Q: What does BEEF-vdW give for Bi2 Ni1 O6 (space group No. 136) (AFM, alternating (001) planes)?
A: The magnetic moment per atom is 0.0 Bohr magnetons per atom.

Q: What does HSEsol give for Co1 In2 Pd3 (space group No. 8)?
A: The magnetic moment per atom is 0.3 Bohr magnetons per atom.

Q: What does TM give for Al1 Co3 W2 (space group No. 123) (same cell size and shape as Ti₂Co₃Al)?
A: The magnetic moment per atom is 0.8 Bohr magnetons per atom.

Q: What does DFT-LDA give for Fe2 Ge1 Ti1 (space group No. 225) (same cell size and shape as HfFe₂Ge)?
A: The magnetic moment per atom is 0.0 Bohr magnetons per atom.